Simulation summary

We ran DFT (PBEsol) on a Re monomer on W(211) and found that its shortest distance to an W atom at the transition state of the lowest-barrier hop is 2.36 angstrom, its elevation above the unadsorbed surface's outermost atom at the activated state of the easiest hop is 1.07 angstrom, its Bader charge in the transition state (TS) of the easiest hop is -0.54 e and its magnitude of the adatom's Hirshfeld magnetic moment (spin only) at the easiest hop's transition state is 0.00 μ_B.